Computed values

hexagonal La2O3 (P-3m1), F on O's site next to Sr on La's site, charge +1, spin 1/2, on the O site with 6 La at a mean 2.73 Å, about C1 symmetry, nucleus: La with 7 O at 2.29 to 2.82 Å, 2.82 Å from the atom with the most spin by HSE06 hybrid DFT (remark: a lower, rearranged state exists; the isotropic part lacks core polarization) → principal ¹³⁹La hyperfine value (smallest in size) -7.96 MHz, principal ¹³⁹La hyperfine value (middle in size) -29.8 MHz, principal ¹³⁹La hyperfine value (largest in size) -30.5 MHz